Calculated properties

We ran GGA-PBEsol on Ti substituting for Hf (site 3 of 5) in Hf5ZrC3N3 (P3m1) (1 in 15) and found that its substitution energy is 0.41 eV.